polar orthorhombic (Pca21) HfO2 with Nd on 12.5% of the cation sites and compensating vacancies on 3.12% of the O sites, stress-free, one quasi-random Hf28Nd4O62 cell by r²SCAN+rVV10 (remark: the polar phase is strongly distorted) → mean Born effective charge of Nd 4.12 e, mean Born effective charge of Hf 5.17 e, mean Born effective charge of O -2.60 e
monoclinic P21/c ZrO2 with 18.8% cation-site Nd doping and 4.69% of O sites vacant for charge compensation, stress-free, one quasi-random Zr26Nd6O61 cell by r²SCAN+rVV10 → mean Born effective charge of Nd 4.15 e, mean Born effective charge of Zr 5.18 e, mean Born effective charge of O -2.62 e
tetragonal (P42/nmc) ZrO2 with Nd on 6.25% of the cation sites and compensating vacancies on 1.56% of the O sites, clamped to the polar phase's (001) plane at +2% biaxial strain, in its own lowest orientation, one quasi-random Zr30Nd2O63 cell by r²SCAN+rVV10 (remark: the tetragonal cell is distorted, and is tetragonal only on average) → mean Born effective charge of Nd 4.12 e, mean Born effective charge of Zr 5.31 e, mean Born effective charge of O -2.66 e
Nd-doped polar orthorhombic HfO2 (Pca2₁) with Nd on 6.25% of cation sites and charge-compensating vacancies on 1.56% of O sites, (111) film at -2% biaxial strain, one quasi-random Hf30Nd2O63 cell by r²SCAN+rVV10 → mean Born effective charge of Nd 4.17 e, mean Born effective charge of Hf 5.17 e, mean Born effective charge of O -2.60 e